Computed values

Compound, System, Method, Remark, Result
F-43m BP containing 6.7×10²⁰ cm⁻³ of Be_B defects (1.56% of B sites), "neutral dopants arranged periodically, fixed undoped r2SCAN cell, without spin-orbit interaction", LAK on r2SCAN geometries, not checked against measurements, "relative band velocity at E_F (doped/undoped, with the dopant-array band-folding correction) 0.96; Bloch character of the unfolded band at the Fermi energy 88 %; Be character of the band at the Fermi surface 2.8 %; percentage contribution of the replaced atom to the undoped band at the Fermi level 0.7 %"
Cl_Mo substitution at the coincidence-site-lattice interface between tetragonal MoSi2(110) and a graphene bilayer, "one solute atom in 0.71 nm², cells matched 4:13 at the surfaces, in-plane twist 13.9°, graphene strains 2.1% and 1.8%", rev-vdW-DF2, "not checked against measurements; an idealized interface, with no sites tried inside the graphene; the solute relaxes over 1 Å off that site", min E_seg vs. substitutional solute in bulk MoSi2 (E_seg < 0: segregation favored) -5.04 eV